Calculated properties

C4HfSi2W (#156) / HISS / cell volume per atom: 12 Å³/atom
TiTa2Nb3 (P4/mmm) / PET-OMAD-S (machine-learned potential) / second-order elastic constant C44: 12.48 GPa / ν_VRH: 0.446 / polycrystalline longitudinal elastic wave velocity vl: 3.891 km/s / polycrystalline shear wave velocity: 1.219 km/s / Debye temperature from elastic wave velocities: 159.6 K
FeGeOsRh (#216) / HISS / frequency of the lowest Γ-point optical mode (negative values denote imaginary frequencies): 185.3 cm⁻¹
Cu2S4SnZn (#82) / HSE12s / theoretical smallest direct gap: 1.740 eV
ruarsite (AsRuS) (#14) / r2SCAN meta-GGA / cell volume per atom: 16 Å³/atom
Ta2Co3Cu (R-3m) / DFT (PBEsol) (remark: without LO-TO splitting) / ω_max(Γ): 397 cm⁻¹
Ag3FrRb2Sb2 (#166) / PET-MAD-S 1.6 (machine-learned potential) / Voigt–Reuss–Hill shear modulus: 8.66 GPa / Young's modulus E in the Hill approximation: 22.57 GPa / second-order elastic constant C11: 29.64 GPa / second-order elastic constant C12: 13.39 GPa / second-order elastic constant C13: 13.61 GPa / second-order elastic constant C33: 31.27 GPa
AgBaNaS2SnTe2 (#5) / r2SCAN meta-GGA / cell volume per atom: 30 Å³/atom
Zr3AuAl3Si2 (P-62m) / HSE06 hybrid DFT / DOS within ~0.2 eV of EF: 0.397 states/eV per atom / Voigt–Reuss–Hill shear modulus: 51.82 GPa / Young's modulus E in the Hill approximation: 138.1 GPa / second-order elastic constant C11: 188.0 GPa / second-order elastic constant C12: 132.7 GPa / second-order elastic constant C13: 97.90 GPa
BeCd3S4 (#121), in the BeCd3Se4 lattice / evGW0@PBEsol / theoretical bandgap energy: 2.1 eV
AlGa3P2Sb2 (#156) / HSE06 hybrid DFT (remark: doubtful) / theoretical smallest direct gap: 0.249 eV
Fe3Zn (#123) / r²SCAN+SOC / magnetization M: 2.0 μ_B/atom
zinc blende BeTe, [110], [001] shear strain component = +6.75% / DFT (PBEsol) / strain-induced change in total energy: 15.83 meV/atom / shearing stress: 3.413 GPa
NiPSe3 (C2/m), +3.6% biaxial strain in the (001) plane / DFT-LDA (remark: not the ground state) / magnetization M: 0.2 μ_B/atom
AsCl4FFr2O (#107), uniaxially strained by -0.8% along [001] / DFT (PBEsol) (remark: doubtful: the cell isn't fully relaxed) / strain-induced change in total energy: 0.150 meV/atom / σ_uniaxial (tensile > 0): -0.234 GPa
RbCaH3 (Pm-3m) / GW (G₀W₀@HSE06) / theoretical smallest direct gap: 6.394 eV
Hg2Ge2N3As (C2) / r2SCAN meta-GGA (remark: without LO-TO splitting) / ω_max(Γ): 775 cm⁻¹
Sn3Ge2Pb (I-4m2) / SevenNet-0 (machine-learned potential) / cell volume per atom: 34 Å³/atom
GaAl2BP4 (Pm) / r2SCAN meta-GGA / theoretical smallest direct gap: 1.251 eV
GeS2 (#152), under biaxial strain of -0.75% in the (0001) plane / HSE06 hybrid DFT / theoretical bandgap energy: 3.1 eV [expt.: unstrained GeS2 (amorphous): optical gap 3.07 eV (298 K, Tauc gap)]
Al2PSb (#26), uniaxially strained by -1.2% along [001] / DFT (PBEsol) (remark: doubtful) / low-frequency dielectric constant: 12
LiBa2AgAs2 (P-6m2) / revM06 / theoretical bandgap energy: 2.4 eV
KLuO2 (P63/mmc) / DFT-LDA / bulk modulus K: 104 GPa
Br2HSc (#194), in the LuHBr2 lattice / HSE06+D3(BJ) / theoretical smallest direct gap: 3.555 eV